Task: estimate the DFT-LDA result for the (11-20) GaAl3As2Sb2 surface in P3m1 (film 10.4 angstroms in thickness).
Answer: IP 5.06 eV

Task: estimate the r²SCAN+SOC result for the (100) BaAuSn surface in Imm2 (film 4.9 angstroms in thickness) (remark: doubtful: it includes the strain energy of another functional's geometry).
Answer: surface energy γ 0.63 J m-2

Task: estimate the r²SCAN+SOC result for the (001) Zr2InN surface in Cmcm (film 4.6 angstroms in thickness).
Answer: density of states within about 0.2 eV of the Fermi energy 0.539 states/eV per atom

Task: estimate the hybrid DFT (HSE06) result for the (100) surface of RuCo2Ni2 in C2/m (3.6 Å film) (remark: doubtful: it includes the strain energy of another functional's geometry).
Answer: surface energy γ 2.04 J m-2

Q: What does OFR2 give for a neutral Rh antisite on the Ga site in CsCl-type RhGa (supercell of 32 atoms, under rhodium-rich conditions) (remark: doubtful: it includes the strain energy of another functional's geometry)?
A: The defect formation enthalpy ΔH_f is 0.20 eV.

Q: What does BEEF-vdW give for the (110) ScHfIrCo surface in F-43m (film 4.5 angstroms in thickness) (remark: doubtful: it includes the strain energy of another functional's geometry)?
A: The surface energy γ is 1.74 J m-2.

Task: estimate the r²SCAN+SOC result for the (010) Ba2SrPd surface in Immm (film 9.1 angstroms in thickness).
Answer: WF 2.28 eV

Q: What does hybrid DFT (HSE06) give for Nb incorporated on the Ir sublattice in arsenopyrite-type iridium pernitride (4.17% Nb substitution)?
A: The lattice constant a is 4.813 Å, the lattice parameter b is 4.881 Å, the lattice parameter c is 4.848 Å, the mean distance between the dopant and its 6 nearest neighbours is 2.117 Å and the relative change in mean atomic volume is 0.609 %.

Q: What does DFT (r2SCAN) give for Ba incorporated on the Ca sublattice in CA2 in C2/c (1-in-4 replacement)?
A: The lattice constant a is 12.96 Å, the lattice parameter b is 8.972 Å, the lattice parameter c is 5.502 Å, the mean distance between the dopant and its 5 nearest neighbours is 2.582 Å and the relative change in mean atomic volume is 3.036 %.

Q: What does DFT (PBEsol) give for a (001) film of NiAu2Zn2 (about 11 Å thick (on the ordered crystal's own axes), with Cu for the outermost Zn)?
A: The density of states within about 0.2 eV of the Fermi energy is 0.409 states/eV per atom.

Task: estimate the SevenNet-l3i5 (machine-learned potential) result for the (001) Ag2ZnF5 surface in Cmcm (film 5.3 angstroms in thickness).
Answer: surface energy γ 0.21 J m-2

Task: estimate the DFT (r2SCAN) result for Pt incorporated on the Ir sublattice in Sr2Ca6Ir in Fm-3m (1-in-4 replacement).
Answer: lattice constant a 11.44 Å, mean distance between the dopant and its 6 nearest neighbours 2.821 Å and relative change in mean atomic volume 0.083 %

Task: estimate the r²SCAN+rVV10 result for Sn substituting for Ge in ScNi9Ge2 in P4/mmm (1 in 8).
Answer: density of states within about 0.4 eV of the Fermi energy 0.753 states/eV per atom

Q: What does HISS give for the (10-11) FeNi6 surface in R-3 (film 12.3 angstroms in thickness)?
A: The density of states within about 0.2 eV of the Fermi energy is 0.208 states/eV per atom, the spin polarization P close to the Fermi level is -9.07 % and the maximum spin magnetic moment on a single atom is 3.316 μ_B.

Task: estimate the rMS-RPBEl result for the (10-10) Hf6PtTe2 surface in P-62m (film 19.8 angstroms in thickness).
Answer: WF 3.67 eV

Q: What does DFT (r2SCAN) give for Sn incorporated on the Sb sublattice in CaZnSbH in R3m (12.5% Sn substitution)?
A: The lattice constant a is 4.306 Å, the lattice parameter c is 15.90 Å, the mean distance between the dopant and its 3 nearest neighbours is 2.657 Å and the relative change in mean atomic volume is -0.187 %.

Q: What does N12 give for a neutral Ir vacancy defect (site 3 of 3) in Mo2CrIr5 in Amm2 (32-atom simulation cell)?
A: The density of states within about 0.4 eV of the Fermi energy is 0.825 states/eV per atom.

Q: What does DFT (r2SCAN) give for a neutral Sc vacancy in Sr3Sc2Cu2O5Se2 in I4/mmm (28-atom cell) (remark: doubtful: the moment doesn't fit the electron count, so bands are partly filled on this k-mesh)?
A: The net spin magnetic moment per cell is 0.865 μ_B and the maximum spin magnetic moment on a single atom is 0.385 μ_B.

Task: estimate the hybrid DFT (HSE06) result for the (11-20) Ti2In surface in P63/mmc (film 4.7 angstroms in thickness).
Answer: computed band gap 0.00 eV

Q: What does MACE-MPA-0 (machine-learned potential) give for a neutral Ni vacancy defect (next to 3 Ag and 8 In) in PdNi2Ag3In9 in P3m1 (vs. pure elements, 45 atoms/cell)?
A: The defect formation enthalpy ΔH_f is 0.40 eV.

Q: What does hybrid DFT (HSE06) give for Si incorporated on the Ge sublattice in Cs2GeClBr5 in I4mm (1-in-4 replacement)?
A: The computed E_LUMO − E_HOMO is 2.147 eV.

Q: What does r²SCAN+SOC give for a neutral Zr vacancy defect in HfZr3P4 in Pm-3m (vs. pure elements, 32 atoms/cell) (remark: doubtful)?
A: The defect formation enthalpy ΔH_f is 2.89 eV.

Task: estimate the r²SCAN+SOC result for Ti2TaMo3 in P4mm (remark: doubtful: it includes the strain energy of another functional's geometry).
Answer: heat of formation -0.10 eV/atom

Q: What does r²SCAN+rVV10 give for Ag substituting for Ga in L12 Fe3Ga in Pm-3m (1 in 8)?
A: The ΔE_sub is 2.09 eV.

Q: What does rev-vdW-DF2 give for RhSb3Se3S5 in Cm?
A: The heat of formation is -0.30 eV/atom.

Q: What does DFT (r2SCAN) give for the (110) Hf4NO surface in P21/c (film 9.3 angstroms in thickness)?
A: The mean NN distance is 2.154 Å, the z_max − z_min of the slab's atomic positions is 7.983 Å and the separation of the closest pair of atoms is 2.054 Å.

Task: estimate the DFT (PBEsol) result for a neutral Cu vacancy (7-fold site) in CaCu6Sb4 in P3 (33-atom cell).
Answer: density of states within about 0.4 eV of the Fermi energy 0.368 states/eV per atom

Q: What does HISS+SOC give for the (100) Rb2NiSb2 surface in Cmcm (film 7.3 angstroms in thickness)?
A: The electron affinity is 1.60 eV.

Q: What does DFT (PBEsol) give for the (100) surface of Co2Pt5Ni3 in C2/m (4.1 Å film)?
A: The surface energy γ is 2.56 J m-2.

Q: What does PET-OMat-S (machine-learned potential) give for the (100) LaAuInGa2 surface in Imm2 (film 8.7 angstroms in thickness)?
A: The surface energy γ is 0.74 J m-2.

Task: estimate the DFT (PBEsol) result for Sn4SO2Se3Te2 in Pm (remark: doubtful: it includes the strain energy of another functional's geometry).
Answer: heat of formation -0.41 eV/atom

Task: estimate the hybrid DFT (HSE06) result for the (010) MgPd3P surface in P21/m (film 3.9 angstroms in thickness).
Answer: computed band gap 0.00 eV